Simulation summary

a freestanding ZrO2 membrane with (112) faces and 8 cation layers, derived from the tetragonal P42/nmc polymorph (Miller indices referred to a 3.6 × 3.6 × 5.2 Å cell, 5 H2O adsorbed per 37 Å² surface cell on each side) was studied in r²SCAN+rVV10 (remark: not checked against measurements; it may have no barrier to the lower form; only metastable), where its diagonal component of the surface stress tensor along the 5.08 Å cell edge (tension positive) equals 0.12 N/m, its surface stress σs perpendicular to the 5.08 Å cell vector (negative if compressive) equals -0.32 N/m and its magnitude of the shear component of the surface stress along the 5.08 Å axis equals 0.11 N/m.